Simulation summary

At the ωB97M-V//ωB97X-D3(BJ) level, the gas-phase dissociative electron attachment e⁻ + GaBr2I → GaBr2⁻ + I (remark: not checked against measurements) shows a thermochemical threshold energy at 0 K of -0.42 eV.
According to r2SCAN+rVV10, wurtzite AlN with Zn on 16.7% of the cation sites and V on 8.33% of the cation sites (stress-free, one quasi-random Al36Zn8V4N48 cell) (remark: the gap is narrow, which makes responses unsure) has a mean Born effective charge of N (perpendicular to c) of -2.55 e and a mean Born effective charge of N (along c) of -2.75 e.